{"formula": "Pb2TeS", "sg": "Fmmm, no. 69", "case": "4 GPa", "xc": "PET-OMAD-S (machine-learned potential)", "average volume per atom [Å^3/atom]": 25.5}